Formula, Space group, Case, Functional, Result, experiment
orthorhombic Ga5NP2As2, Imm2, "neutral V_{P}, 30-atom cell, from the pure elements", r²SCAN, E_form 3.35 eV, -
hexagonal Ca-Cu-In compound CaCuIn (10-10) surface, P-62m, 12.7 Å film, HSE06, calculated band gap 0.00 eV, -
Heusler Co2FeSi, -, "Rh_{Co}, 1 in 16", HSE06, mean density of states in a window of roughly ±0.4 eV centred on EF 0.114 states/eV per atom; spin polarization ratio near the Fermi energy 99.72 %; total spin magnetic moment of the cell 48 μB; max. atomic spin moment ms 3.335 μB, -
tetragonal Hf2Ti3CN4, I4mm, -, r²SCAN+SOC, mean density of states in a window of roughly ±0.2 eV centred on EF 0.371 states/eV per atom, -
tetragonal Y-Sc-Pd compound YSc2Pd3 (110) surface, P4/mmm, 4.7 Å film, HSE06, mean density of states in a window of roughly ±0.2 eV centred on EF 0.507 states/eV per atom, -
rhombohedral Ta2Cr2O11 (tantalum chromium oxide), R-3m, -, HSE06+D3, calculated smallest direct gap 3.202 eV; harmonic mean of the directional hole effective masses 2.015 mₑ, -
trigonal PtSeTe, P-3m1, "neutral Te_{Se} (site 1 of 2), 36-atom cell", r²SCAN+D3(BJ), average nearest-neighbor outward relaxation at the defect site 0.055 Å; maximum atomic displacement in the host lattice 0.073 Å, -
rhombohedral Zn2STe, R3m, -, LDA, calculated band gap 0.16 eV, ZnS0.5Te0.5 (alloy): band gap = 2.36 eV